Task: estimate the HSE06 result for a Si-for-O substitution in monoclinic hafnia (space group P21/c, no. 14) (substitutional on Wyckoff letter e (multiplicity 4), CN(Hf) = 3, CN(O) = 1, overall mean neighbour distance 2.19 Å) (remark: a charge may not be stable; the host's gap may be too narrow).
Answer: (−3/−4) CTL below the CBM 0.11 eV